HSE06 run on Fe2C, (010) film, about 10 Å thick, with Mn for the outermost Fe finished: net magnetic moment μ = 1.59 μ_B/atom
r2SCAN run on monoclinic scandium indium nitride (ScIn₄N₅) (Cm), neutral nitrogen self-interstitial, 30-atom cell finished: calculated maximum bandgap in the neighbourhood of the Fermi energy = 0.520 eV, calculated E_LUMO − E_HOMO = 0.106 eV
r2SCAN run on trigonal Ba₂H₃Br (P3̄m1), oxygen dopant on a hydrogen site (12-fold site), 8.33% O (remark: doubtful: the moment doesn't fit the electron count, so bands are partly filled on this k-mesh) finished: total magnetization of the cell = 0.556 μB, highest spin magnetic moment among all atomic sites = 0.093 μB
B3LYP run on orthorhombic magnesium scandium chromium sulfide (MgScCrS₄) (Imma), neutral scandium on the magnesium site, 28-atom cell finished: calculated maximum bandgap in the neighbourhood of the Fermi energy = 1.889 eV, calculated E_LUMO − E_HOMO = 0.000 eV, total magnetization of the cell = 13 μB, highest spin magnetic moment among all atomic sites = 3.131 μB